Simulation summary

formula	system	method	remark	A(¹¹⁵In) principal value (smallest in magnitude) [MHz]	intermediate-magnitude principal value of the ¹¹⁵In hyperfine tensor [MHz]	A(¹¹⁵In) principal value (largest in magnitude) [MHz]
cubic In2O3	Zn_In-N_O associate, charge +3, spin 1/2, on the In site with 6 O at a mean 2.19 Å, about C1 symmetry, nucleus: In with 5 O at 2.07 to 2.17 Å, 3.69 Å from the atom with the most spin	hybrid DFT (HSE06)	the isotropic part lacks core polarization	-5.54	-6.66	-6.98